Within PBE, Ni3Sb (#221) is found to have an elastic modulus C44 of 63.20 GPa, a Voigt-Reuss-Hill Poisson ratio ν_VRH of 0.336, a vL (polycrystal) of 5.099 km/s, a transverse acoustic velocity vT in polycrystalline form of 2.532 km/s and an elastic Debye temperature θD of 356.6 K.